r2SCAN+U gives NiKAsF6 (P3) a Ni atomic magnetic moment μ(Ni) of 1.72 Bohr magnetons.
r2SCAN+U+rVV10 gives Mn2Tl3Cl2F5 (I4/mmm) an average volume per atom of 18.5 Å³/atom.
DFT-r2SCAN gives In2HfMg (P4/mmm) a real part of the dielectric function at 633 nm of 6.0 and an absorptive part ε2 of the complex permittivity for 633 nm light of 30.
r2SCAN+rVV10 predicts that C19H16ClNO3 (P21) has a 2p-projected electron count per C site in the occupied bands of 2.8, a band center ε_2p − E_VBM of occupied C states of -4.54 eV, a 1s-projected electron count per H site in the occupied bands of 0.7, a band center ε_1s − E_VBM of occupied H states of -5.20 eV, a 2p-projected electron count per O site in the occupied bands of 4.4 and a band center ε_2p − E_VBM of occupied O states of -3.35 eV.
DFT-r2SCAN gives Al9Ni3Gd (R32) an elastic stiffness C11 of 230 GPa, an elastic stiffness C12 of 65.1 GPa, an elastic stiffness C13 of 46.5 GPa, an elastic stiffness C33 of 239 GPa, an elastic stiffness C44 of 83.2 GPa and an elastic stiffness C14 of 0.2 GPa.
r2SCAN+U predicts that Mg5FeO6 (C2/m) has a conduction-band effective mass of 15.00 m_0.
r2SCAN+rVV10 predicts that SnGaTe (R-3m) has an average volume per atom of 32.2 Å³/atom.
DFT-r2SCAN gives Ga6CoY (P4/mmm) a real part of the dielectric function at 633 nm of 1.1 and an absorptive part ε2 of the complex permittivity for 633 nm light of 27.